| Crystal | Symmetry | Case | Theory | Remark | Result |
|---|---|---|---|---|---|
| hydrogen-occupied oxygen vacancy (one H) in a-In-Ga-Zn-O, metal atomic ratio In:Ga:Zn = 2:1:1 | - | site-averaged | DD-PBE0 + transition-state theory with r2SCAN prefactors | a learned potential made the glass; not checked against measurements | log10 of the lowest-barrier hop's rate per second (charge +1, from H on metal to a hydroxyl, at 100 °C) -2.9; log10 of the lowest-barrier hop's rate per second (charge +1, from H on metal to a hydroxyl, at 250 °C) 1.6; log10 of the lowest-barrier hop's rate per second (charge +1, from H on metal to a hydroxyl, at 400 °C) 4.2 |
| Y-doped antipolar orthorhombic Pbca Hf0.5Zr0.5O2 with 6.25% Y on the cation sites and 1.56% charge-compensating O vacancies on the O sites | - | zero stress, one Hf15Zr15Y2O63 special quasirandom structure (SQS) | HSE06 on r2SCAN+rVV10 geometries | not checked against measurements | energy relative to the polar Pca21 phase -6.5 meV per formula unit |
| missing O atom near the interface of amorphous HfO2 with amorphous InGaZnO4 | - | z = 5.2 Å into a-InGaZnO4 (z = 0 at interface 2), bonding neighbors: 1 Ga, 2 In | TASK | one site in one model; shallow levels aren't counted; includes a wider rearrangement of the stack; a lower structure may be missing | stable charge with the Fermi level at the VBM of amorphous InGaZnO4 2 e; stable charge with the Fermi level at the CBM of amorphous InGaZnO4 0.00 e |
| SiMe3(NMe2) adsorbed on a free monolayer of MoS2 | - | molecular adsorbate, areal density 0.72 nm⁻² | r2SCAN+rVV10 | - | shortest nonbonded distance from adsorbate H to surface S 2.88 Å; largest change in Si-N bond length on adsorption 0.012 Å |
| gaseous RhCp(NMe3) | - | name: (cyclopentadienyl)(trimethylamine)rhodium | PBE0-D3(BJ)//ωB97X-D3(BJ) | not checked against measurements | vertical ionization energy 5.75 eV; adiabatic ionization energy 5.44 eV |
| amorphous SiO2 with a surface OH density of 4.1 nm⁻² | - | N atom (in C9H24HfN3; bonded to 2 C and Hf; one of 2 alike) of the adsorbed product of the step O-H* + Hf(NEtMe)4 → O-Hf(NEtMe)3* + HNEtMe, surface concentration Γ = 0.69 nm⁻² | r2SCAN ΔSCF on r2SCAN+rVV10 geometries | its lab check passed, but had no case like this; one small patch, and a learned potential made the glass; the surface is metastable, as it has a lower form; the product may have lower forms | core-level N 1s binding energy (from the vacuum level of the adsorbate-free surface, calibrated to one measured line) 403.30 eV |
| pair of neutral N and K atoms in vacuum | - | lowest-lying state found, measured from the free-atom dissociation limit | scalar-relativistic CCSD(T) | not checked against measurements | interaction energy (0.35 Å apart) 894.6 eV; interaction energy (0.4 Å apart) 647.6 eV; interaction energy (0.45 Å apart) 485.8 eV; interaction energy (0.5 Å apart) 373.3 eV; interaction energy (0.6 Å apart) 221.5 eV; interaction energy (0.7 Å apart) 127.2 eV |
| electron-induced loss of a singly charged fluorine cation from gas-phase FeF(CO)3 leaving neutral Fe(CO)3 and 2 free electrons | - | - | ωB97M-V//ωB97X-D3(BJ) | not checked against measurements; far from the other functionals; a ground state's spin is unsure | thermochemical threshold energy at 0 K 22.11 eV |
| rutile TiO2 | - | (110) film strained 25% of the way to the lattice of RhO2, space group Ima2, the ideal rutile cell's axes a ≤ b | r2SCAN+rVV10 | not checked against measurements; its symmetry isn't settled; undoped rutile TiO2 comes out much too soft | mean polar displacement of Ti along a 0.000 Å; mean polar displacement of Ti along b 0.000 Å; mean polar displacement of Ti along c 0.000 Å; ionic polarization from formal charges 0.0 μC/cm² |
| an adlayer of acac on Mo(110) | - | 1.12 nm² cell, acac: acetylacetonate | r2SCAN+rVV10//rev-vdW-DF2 | not checked against measurements; a forced packing, past saturation | mean formation energy per adsorbate (4.5 per nm², against CH4(g), H2O(g) and H2(g)) 4.21 eV |
| V_O in a-Ga2O3 | - | sample average | DD-PBE0 | a learned potential made the glass; not checked against measurements | long-range migration barrier from the deepest site (charge +2) 1.81 eV |
| missing O atom near the interface of amorphous Al2O3 with amorphous InGaZn4O7 | - | 2.6 Å into the amorphous InGaZn4O7 from interface 2, total charge +1, reaction: H in the O vacancy → the vacancy + H on a nearby anion | HISS | one path at one site in one model; the products have a lower arrangement; not checked against measurements | reverse barrier 0.40 eV; reaction energy (final less initial state) 1.21 eV |
| β-silicon nitride | - | complex formed by a missing N atom and C at the N position (v_N–C_N), charge -1, spin 1/2, on the N site with 3 Si at a mean 1.73 Å and the N site with 3 Si at a mean 1.74 Å, about Cs symmetry, nucleus: N with 3 Si at 1.72 to 1.75 Å, 1.75 Å from the atom with the most spin, mean of 2 alike | DFT-HSE06 | - | principal ¹⁴N hyperfine value (smallest in size) 11.3 MHz; principal ¹⁴N hyperfine value (middle in size) 11.4 MHz; principal ¹⁴N hyperfine value (largest in size) 17.0 MHz; core-polarization part of the isotropic ¹⁴N hyperfine coupling -1.47 MHz |
| bare Cu(111) | - | reaction HfCp(NMe2)3 → Hf(C5H5)(NMe2)2* + NMe2* (HfCp(NMe2)3 = (cyclopentadienyl)tris(dimethylamido)hafnium) at a full inhibitor layer of ethanol (bound by EtOH → C2H5O* + ½ H2; 4.7 per nm²), less one molecule per cell,, 1.48 nm² cell, gas at 10 Pa | transition-state theory on r2SCAN+rVV10 | not checked against measurements; an unconfirmed saddle; includes a rearrangement of the surface; the inhibitors move aside, over an unknown barrier; with estimated vibrations | log10 of the prefactor of the reaction from the adsorbed state in s⁻¹ (250 °C) 9.8; log10 of the rate constant of the reaction from the adsorbed state in s⁻¹ (250 °C) 5.9 |
| amorphous In-Ga-Zn oxide (In:Ga:Zn = 10:1:1) | - | Ga atom (neighbours O at 1.79, 1.85, 1.85 and 1.87 Å; nearest metal In at 3.07 Å), defect-free, quenched sample 2 | DFT-r2SCAN | not checked against measurements; a learned potential made the glass | initial-state Ga 1s binding-energy shift (relative to its element's mean in the defect-free film) -0.12 eV |
| surface-fluorinated α-Al2O3(0001), 10.2 F nm⁻² | - | reaction Al* + F* + Ga(NMe2)3(g) → Al(NMe2)* + GaF(NMe2)2(g) at a top Al atom (originally bonded to 3 F and 3 O), rebuilt surface, 1.37 nm² simulation cell | RPBE//r2SCAN+rVV10 | not checked against measurements; the starting site has a lower form; the surface has many rebuilt forms, and lower ones may exist | reaction energy of the ligand's uptake -0.41 eV |
| reaction NbCp(CO)3* → NbCp(CO)2* + CO* on Si-terminated NbSi2(10-12) | - | - | harmonic transition-state theory on optB88-vdW//rev-vdW-DF2 | the same calculation in rev-vdW-DF2 missed its lab check on barriers; the surface itself rearranges; the barrier may be too low, as DFT didn't follow the whole path; the barrier may be far too high, as the path may not begin at the reactant's lowest pose; an earlier saddle may be higher | log10 of the forward rate constant in s⁻¹ (200 °C) 8.3; log10 of the forward rate constant in s⁻¹ (300 °C) 9.2; log10 of the forward rate constant in s⁻¹ (400 °C) 9.8 |
| Ca-doped polar orthorhombic HfO2 (Pca2₁) with Ca on 6.25% of cation sites and charge-compensating vacancies on 3.12% of O sites | - | zero stress, one Hf30Ca2O62 SQS supercell, coherent switching path through the t-phase | DFT-PBEsol | not checked against measurements; the tetragonal structure is distorted | switching barrier 53.2 meV per formula unit; energy of the reversed state relative to the start, with the dopants left in place 37.1 meV per formula unit; spontaneous polarization (half the charge switched along c) 45.1 μC/cm² |
| In-Ga-Zn oxide (amorphous, 3:2:1 metal atomic ratio) | - | O atom (bonded to 2 In, 1 Ga and 1 Zn at 2.01 to 2.15 Å), pristine structure from quench run 1 | LAK on r2SCAN geometries | such values missed their lab check; a learned potential made the glass | quadrupole coupling C_Q of ¹⁷O 1.75 MHz |
| splitting of chemisorbed Al(C2H5) into a aluminum adatom and adsorbed C2H5 on IrAl(110) with a mixed aluminum/iridium termination | - | - | harmonic transition-state theory on RPBE//rev-vdW-DF2 | a much lower path may exist | log10 of the forward rate constant in s⁻¹ (200 °C) -8.0; log10 of the forward rate constant in s⁻¹ (300 °C) -4.5; log10 of the forward rate constant in s⁻¹ (400 °C) -2.0; log10 of the backward rate constant in s⁻¹ (300 °C, per site at unit coverages) 5.6 |
| adsorbate-free Si(001)-(2x1) | - | band of the antisymmetric deformation of GeH3 bonded to Ge (2 modes per cell) at the reacting site after the step GeH4(g) → GeH3* + H* (at neighbouring atoms of two dimers in one row (bare Ge and bare Ge)), computational cell 2.4 nm² in area | DFT-PBEsol | not checked against measurements; the product may have lower forms | infrared intensity (per cell, field normal to the surface) 0.1 km/mol |
| amorphous In-Ga-Zn oxide (In:Ga:Zn = 3:1:1) | - | O atom (bonded to 2 In and 1 Ga; 3.82 Å from the defect) at an O vacancy holding one H (charge -1; as H on metal; the missing O was bonded to 2 In and 1 Zn; nearest metals In at 1.6 Å, In at 2.1 Å, In at 2.2 Å, Zn at 2.6 Å and Zn at 3.1 Å) | DFT-r2SCAN | not checked against measurements; a learned potential made the glass; it may ionize in a larger cell; metals trap two of the electrons, and in HSE06 such forms are almost never as stable as charge +1; without the cell's charged background, about 0.2 eV higher per unit of positive charge; with the core hole its sign may differ | initial-state O 1s binding-energy shift (relative to its element's mean in the defect-free film) 0.26 eV; initial-state O 1s binding-energy shift (relative to the same atom without the defect) 0.22 eV |
| OH-terminated amorphous HfO2 (6.7 OH nm⁻²) | - | reaction O-H* + HfCp2Cl2 → O-Hf(C5H5)2Cl* + HCl (HfCp2Cl2 = dichlorobis(cyclopentadienyl)hafnium) at a full inhibitor layer of aniline (bound by aniline + OH* → C6H6N* + H2O; 4.2 per nm²), in-plane cell area 1.19 nm², pressure of the gas 10 Pa | transition-state theory on HSE06-D3(BJ)//r2SCAN+rVV10 | not checked against measurements; from a constrained structure, not a true saddle; one patch of a glass that a learned potential made; the final products' energy is unknown; with estimated vibrations | log10 of the net rate per site in s⁻¹, ignoring competing reactions (150 °C) -44.3; log10 of the net rate per site in s⁻¹, ignoring competing reactions (250 °C) -35.9; log10 of the net rate per site in s⁻¹, ignoring competing reactions (350 °C) -30.2 |
| one Ti atom on a free-standing trigonal-prismatic (1H) WS2 monolayer missing one S atom from its upper face | - | at the saddle point for penetration through the sheet | r2SCAN+rVV10 | - | height above the sheet's mid-plane 0.57 Å; Bader charge of Ti 1.19 e; Hirshfeld moment of Ti 0.00 μB; net spin moment 0 μB; shortest Ti-W distance 2.41 Å; shortest Ti-S distance 2.42 Å |
| (2×1)-reconstructed Ge(100) surface with each dimer capped by one OH and one H and all OH on the same side of the row | - | band of the O-H stretch of OH bonded to Ge (4 modes per cell) at the reacting site before the step O-H* + HfCl4 → O-HfCl3* + HCl, computational cell 1.3 nm² in area | DFT-PBEsol | not checked against measurements | infrared intensity (per cell, field normal to the surface) 65 km/mol |
| gas-phase reaction Sc(MeCp)3 → Sc(MeCp)2 + MeCp | - | - | a collision-limit estimate on r2SCAN-D4//PBE0-D3(BJ) | not checked against measurements | log10 of an upper bound on the high-pressure rate constant in s⁻¹ (200 °C) -9.7; log10 of an upper bound on the high-pressure rate constant in s⁻¹ (300 °C) -4.3; log10 of an upper bound on the high-pressure rate constant in s⁻¹ (400 °C) -0.5 |
| Al-terminated CsCl-type NiAl(100) with 3.8 Cl atoms per nm², deposited at random and annealed | - | 2-sample average, 131 Å² lateral cell | r2SCAN + Boltzmann transport | this method missed its lab check on pure metals | diffuseness 1 - p of electron scattering (share of drift momentum lost, 0 if specular) 0.291; added resistivity times thickness per surface of a thick film 3.31 μΩ cm nm |
| wurtzite AlN containing 16.7 at.% scandium relative to total cations | - | zero stress, one Al40Sc8N48 special quasirandom structure (SQS) | DFT-r2SCAN | - | longitudinal sound speed along c at open circuit 9.89 km/s |
| gas-phase dissociation InMe2Cl → InMeCl + CH3 | - | - | PBE0-D3(BJ)//ωB97X-D3(BJ) | not checked against measurements | bond dissociation energy at 0 K 2.56 eV |
| TiSi2 | Fddd | Mo migration by the vacancy mechanism, on Ti's site, paired with a vacancy of Ti, axes a < b < c | PBEsol on r2SCAN geometries | the same calculation in r2SCAN missed its lab check | activation energy of diffusion at a fixed vacancy concentration 5.10 eV |
| amorphous In-Zn-O with In:Zn = 1:3 | - | In atom (neighbours O at 2.08, 2.08, 2.09 and 2.09 Å; nearest metal Zn at 3.08 Å; 4.33 Å from the defect) at an O vacancy (charge +1; the missing O was bonded to 1 In and 3 Zn; nearest metals In at 1.9 Å, Zn at 2.0 Å, Zn at 2.1 Å, Zn at 2.3 Å and Zn at 3.4 Å) | DFT-r2SCAN | a learned potential made the glass; it may ionize in a larger cell; this form is never the stable one in HSE06 | net s spin on the atom (in its PAW sphere) 0.004 electrons; net p spin on the atom (in its PAW sphere) 0.001 electrons; net d spin on the atom (in its PAW sphere) 0.000 electrons |
| elementary step CCHCHC(C)CC* + * → CCHCHC(C)C* + C* on Ir(211) | - | - | r2SCAN+rVV10//rev-vdW-DF2 | not checked against measurements | reaction energy (each species adsorbed separately) -0.40 eV |